Calculated properties

Q: What does BEEF-vdW give for ZrPd4Zn5 (No. 123) (remark: doubtful: it includes the strain energy of another functional's geometry)?
A: The formation energy per atom is -0.46 eV per atom.

Q: What does PET-OMat-S (machine-learned potential) give for La4CSe3 (No. 13)?
A: The formation energy per atom is -1.54 eV per atom.

Q: What does SOGGA give for V6Fe7 (No. 166) (remark: doubtful: it includes the strain energy of another functional's geometry)?
A: The formation energy per atom is -0.11 eV per atom.

Task: estimate the PET-OMAD-S (machine-learned potential) result for IrZnGa (P-62m).
Answer: formation energy per atom -0.31 eV per atom

Q: What does HSE give for SrNi2P2 (No. 139) (remark: doubtful: it includes the strain energy of another functional's geometry)?
A: The formation energy per atom is -0.79 eV per atom.

Task: estimate the r²SCAN result for Mn2TiS4 (Cm) (remark: doubtful).
Answer: formation energy per atom -1.24 eV per atom

Task: estimate the r²SCAN result for a free-standing 2D crystal of WReS4 (No. 59) (1 monolayer) (remark: doubtful: it includes the strain energy of another functional's geometry).
Answer: formation energy per atom -0.63 eV per atom

Task: estimate the WC result for Li2Mn2TiSe6 (P-31m) (remark: doubtful: it includes the strain energy of another functional's geometry).
Answer: formation energy per atom -0.81 eV per atom

Task: estimate the r²SCAN result for W4MnCr7Ge2Si2 (No. 42).
Answer: formation energy per atom 0.08 eV per atom

Q: What does GGA-PBEsol give for Ba3In2As3P (No. 8)?
A: The formation energy per atom is -0.81 eV per atom.

Task: estimate the r²SCAN result for Mn2Cr3WB8 (No. 5) (remark: doubtful: it includes the strain energy of another functional's geometry).
Answer: formation energy per atom -0.29 eV per atom

Q: What does HSE give for Mg2La8Ag4ZnCu (No. 10)?
A: The formation energy per atom is -0.22 eV per atom.

Q: What does PET-MAD-S 1.6 (machine-learned potential) give for Ag8Al3Ga (No. 8)?
A: The formation energy per atom is 0.00 eV per atom.

Task: estimate the DFT-LDA result for LiAl3In2S4Se4 (No. 81) (remark: doubtful: it includes the strain energy of another functional's geometry).
Answer: formation energy per atom -0.87 eV per atom

Q: What does HSE06+D3(BJ) give for Ta5Te2 (No. 139) (remark: doubtful: it includes the strain energy of another functional's geometry)?
A: The formation energy per atom is -0.26 eV per atom.

Q: What does HSE give for Sr3Mg2Al4 (No. 12) (remark: doubtful: it includes the strain energy of another functional's geometry)?
A: The formation energy per atom is -0.15 eV per atom.

Task: estimate the r²SCAN result for Y3ScRh4Te4 (No. 215).
Answer: formation energy per atom -1.24 eV per atom

Task: estimate the AM05 result for In2Ga3Al3N8 (No. 160) (remark: doubtful: it includes the strain energy of another functional's geometry).
Answer: formation energy per atom -0.51 eV per atom

Task: estimate the vdW-DF2 result for MoPt5Cu4 (P4/mmm) (remark: doubtful: it includes the strain energy of another functional's geometry).
Answer: formation energy per atom -0.05 eV per atom

Task: estimate the HSE result for Al8P5As3 (No. 8).
Answer: formation energy per atom -0.69 eV per atom

Q: What does PET-OMat-S (machine-learned potential) give for SrSn2Te3 (No. 164)?
A: The formation energy per atom is -0.75 eV per atom.

Task: estimate the HSE result for Ta3Mo4 (R-3m) (remark: doubtful: it includes the strain energy of another functional's geometry).
Answer: formation energy per atom -0.22 eV per atom

Task: estimate the r²SCAN+D4 result for a free-standing 2D crystal of Bi5SbSe3Te6 (No. 8) (1 monolayer) (remark: doubtful: it includes the strain energy of another functional's geometry).
Answer: formation energy per atom -0.26 eV per atom

Task: estimate the r²SCAN result for ZrIr4Sn6 (No. 121).
Answer: formation energy per atom -0.32 eV per atom